Simulation summary

Calculations on a Zn atom (bonded to 4 O; 3.32 Å from the defect) at interstitial H (charge -1; as a hydroxyl; nearest metals Zn at 2.5 Å, Ga at 2.9 Å, In at 2.9 Å, Ga at 2.9 Å and In at 3.0 Å) in non-crystalline In–Ga–Zn oxide with [In]:[Ga]:[Zn] = 3:1:2 with r²SCAN (remark: such values missed their lab check; a learned potential made the glass; it may ionize in a larger cell; metals trap two of the electrons, and in HSE06 such forms are almost never as stable as charge +1) yield a C_Q(⁶⁷Zn) of 32.6 MHz and an EFG asymmetry parameter η of 0.24.
Calculations on Cp/CoAl(110) (Al/Co-terminated) (surface cell area 1.6 nm²) with r²SCAN+rVV10//rev-vdW-DF2 (remark: not checked against measurements; the slab's lower magnetic state isn't used) yield a mean reaction energy per adsorbate for forming the adlayer from CH₄(g) and H₂(g), at 0.6 nm⁻² of 5.09 eV, a mean reaction energy per adsorbate for forming the adlayer from CH₄(g) and H₂(g), at 1.3 nm⁻² of 5.10 eV, a mean reaction energy per adsorbate for forming the adlayer from CH₄(g) and H₂(g), at 1.9 nm⁻² of 5.16 eV, a mean reaction energy per adsorbate for forming the adlayer from CH₄(g) and H₂(g), at 2.5 nm⁻² of 5.19 eV, a mean reaction energy per adsorbate for forming the adlayer from CH₄(g) and H₂(g), at 3.1 nm⁻² of 5.37 eV and a mean reaction energy per adsorbate for forming the adlayer from CH₄(g) and H₂(g), at 4.4 nm⁻² of 5.61 eV.
With r²SCAN, we obtain for an O atom (bonded to 2 In and 1 Zn; 3.70 Å from the defect) at interstitial H (charge +1; as a hydroxyl; nearest metals Ga at 2.5 Å, Zn at 2.5 Å, Ga at 2.7 Å, Ga at 3.4 Å and In at 3.4 Å) in a-InGaZnO₄ model prepared by cooling at 270 K/ps (remark: such values missed their lab check; a learned potential made the glass) a ¹⁷O NMR quadrupolar coupling parameter C_Q of 4.37 MHz and an EFG asymmetry parameter η of 0.18.
Calculations on the gas-phase reaction ZrCp2H2 → ZrCp2H + H with PBE0-D3(BJ) (remark: not checked against measurements) yield a BDE at 298 K of 276.4 kJ mol⁻¹ and a reaction entropy change at 298 K, 1 bar of 129 J/(mol K).
With ωB97M-V/C-PCM//B3LYP-D4, we obtain for AcOOH-mediated oxidation of the silicon model compound SiH₂(OH)–SiH₂OH at its Si–Si bond in water (3 extra explicit H2O, [etchant] = 1 M, one-step oxidation, not the lowest path found) (remark: this method missed its lab check) a Gibbs energy of activation at 25 °C taken as the largest increase from the reactants or any preceding minimum of 82.0 kJ mol⁻¹.
Calculations on the decomposition of surface-bound CH₃C(C)C(CH)CH₂ to surface-bound CH₃C(C)C(C)CH₂ and hydrogen adatom on Ru(101̄5) with rev-vdW-DF2 yield a TS C···H distance (bond cleavage) of 1.41 Å, a magnitude of the imaginary vibrational wavenumber at the saddle point, slab kept rigid of 437 cm-1 and a Bader charge on the adsorbate in the transition state (net) of -1.18 e.
Calculations on the gas-phase dissociation SiMe3(OAc)⁺ → SiMe2(OAc) + CH3⁺ with ωB97M-V//ωB97X-D3(BJ) (remark: not checked against measurements) yield a ΔE_diss(0 K) of 4.78 eV.
Calculations on BH2OC(CH3)(CHC(CH3)(O)) adsorbed on Mo(111) with optB88-vdW//rev-vdW-DF2 (remark: the same calculation in rev-vdW-DF2 missed its lab check on binding energies) yield a harmonic-oscillator adsorption free energy at 10 Pa, 200 °C of -1.56 eV, a harmonic-oscillator adsorption free energy at 10 Pa, 300 °C of -1.26 eV and a harmonic-oscillator adsorption free energy at 10 Pa, 400 °C of -0.96 eV.